monoclinic Zn$_2$Cd$_2$S$_2$SeTe in C2, 1 + 1 superlattice
functional: DFT-PBEsol
volume: 24.7 Å³ per atom

Sr4BiSbBr2 in P21/m, 2 + 2 superlattice
functional: r2SCAN50
calculated band gap: 3.24 eV

tetragonal FeNiAu$_2$ in P4mm
functional: PBEsol+SOC
density of states within about 0.4 eV of the Fermi level: 0.792 states/eV per atom
largest spin moment on one atom: 2.764 μB
largest orbital moment on one atom, in size: 0.063 μB

hexagonal K$_2$ScInO$_4$ in P-6m2, 2 + 2 superlattice
functional: LDA (VWN)
mean electron mass: 0.48 electron masses